Task: estimate the r²SCAN result for MgHgS$_2$ (magnesium mercury sulfide) [I$\bar{4}$2d].
Answer: compression modulus 59 GPa

Q: What does r²SCAN give for Au$_3$Ir$_4$PtTi$_8$Zn$_2$ [Amm2]?
A: The average volume per atom is 15.8 Å3/atom.

Task: estimate the r²SCAN result for CoPd$_2$Sn$_3$Te$_3$ (cobalt palladium tin telluride) [Pca2$_1$].
Answer: total magnetic moment per atom 0.00 μB per atom

Task: estimate the r2SCAN+U result for Ni3V2O8 [P21/c].
Answer: compression modulus 97 GPa
Experiment gives Ni3V2O8 (orthorhombic kagome staircase) a bulk modulus of 139 GPa (298 K, third-order Birch-Murnaghan fit to 23 GPa, synchrotron X-ray diffraction).

Q: What does r²SCAN give for AsPd$_4$S$_7$ [P2$_1$]?
A: The crystallographic density D$_x$ is 5.32 g cm⁻³, the energy above the convex hull of competing phases is 35 meV per atom, the atomization energy per atom is 3.66 eV per atom and the DOS(E$_F$) is 0.21 per eV per atom.

Q: What does r²SCAN give for B$_{10}$CdNb$_2$O$_2$Ti$_4$ [P$\bar{6}$m2]?
A: The surface energy weighted by Wulff facet area fractions is 0.79 J/m^2, the surface area fraction of the dominant form on the equilibrium crystal shape is 82 %, the flatness of the Wulff polyhedron is 9.41, the elongation of the Wulff shape is 1 and the Wulff shape sphericity Ψ is 0.46.

Q: What does r²SCAN give for a (201)-oriented surface of LiCr$_4$N$_5$ (lithium chromium nitride) [C2/m]?
A: The surface energy σ is 1.41 J/m^2.

Task: estimate the HSE06 result for Ge$_2$O$_5$Ra [P$\bar{1}$].
Answer: heat of formation -2.01 eV per atom

Q: What does HSE06 give for CsYTiNbO6F [P21]?
A: The average volume per atom is 14.7 Å3/atom.

Task: estimate the r2SCAN+rVV10 result for CuAu-ordered Ga2SbAs [P-4m2].
Answer: average volume per atom 25.4 Å3/atom

Q: What does HSE06 give for Ac$_3$AlO$_6$ (actinium aluminum oxide) [Cmc2$_1$]?
A: The calculated minimum vertical gap between the valence and conduction bands is 5.15 eV and the calculated band-gap energy (incl. SOC) is 5.05 eV.

Task: estimate the r²SCAN result for CdS (cadmium sulfide) [P4$_2$/mnm].
Answer: total magnetic moment per atom 0.00 μB per atom